First-principles data

Calculations on orthorhombic LAO (Imma) with PBEsol+D3(BJ) (remark: doubtful: it includes the strain energy of another functional's geometry) yield a relative energy vs. the Pm-3m polymorph of -4.39 meV atom⁻¹.
With PBE+D3(BJ), we obtain for simple cubic antimony (initial structure: R-3m) (remark: doubtful) an electronic density of states near the Fermi level (within about 0.4 eV) of 0.478 states/eV per atom.
Calculations on InGa4As5 (I-4) with r2SCAN yield a cell volume per atom of 24 A^3/atom.
With HSE06+D3(BJ), we obtain for hexagonal tin carbide (P63mc) (P63mc configuration 1 prior to optimization) a calculated energy band gap of 1.5 eV.
With PBEsol, we obtain for orthorhombic Ba2TiSnO6 (Amm2) a cell volume per atom of 13 A^3/atom.
With Stillinger-Weber (force field), we obtain for orthorhombic Cd2ZnS2Se (Imm2) (-2.4% (010) biaxial strain) a cell volume per atom of 23 A^3/atom.
Calculations on monoclinic RuPdNi2Ge4 (Pm) (+1.5% (001) biaxial strain, out-of-plane dimension fixed) with BLYP yield an electronic density of states near the Fermi level (within about 0.2 eV) of 0.557 states/eV per atom, an E_strain of 5.382 meV atom⁻¹ and an average of the two in-plane principal stresses (tension taken as positive) of 3.311 GPa.
Calculations on a 2D sheet of BiSbTe3 with PBE yield an a of 4.367 Å, a b of 7.586 Å, a mean nearest-neighbor separation of 3.048 Å and a separation of the outermost nuclei along the surface normal of 7.508 Å.
With PBEsol, we obtain for a sheet of CrCl3 (-1.5% biaxial strain in its plane) a mean nearest-neighbor separation of 2.314 Å, a separation of the outermost nuclei along the surface normal of 2.666 Å, a minimum first-shell coordination distance d_min of Cl of 2.314 Å and a longest Cl–neighbour distance in the first coordination sphere of 2.314 Å.
Calculations on GaAl4As5 (Imm2) with MACE-MPA-0+D3(BJ) (machine-learned potential) (remark: without LO-TO splitting) yield a maximum zone-center phonon frequency (no LO-TO splitting) of 349 cm^-1.
Calculations on tetragonal ordered AlP0.75As0.25 (I-42m) (-0.5% (001) biaxial strain) with rSCAN yield a CBM effective mass of 0.31 m₀.
Calculations on monoclinic B4N3P (Cm) with optB88-vdW yield a CBM effective mass of 0.45 m₀.